DFT results

We ran LDA on In2GaSb3 [I-4m2, #119] (remark: doubtful: it includes the strain energy of another functional's geometry) and found that its formation energy is -0.1 eV/atom.
When rutile titanium dioxide [P4_2/mnm, #136] (-1% axial strain in the [100] direction) is calculated with GFN1-xTB (tight binding), the energy relative to the unstrained cell is 0.403 meV/atom and the uniaxial stress, positive in tension is -1.351 GPa.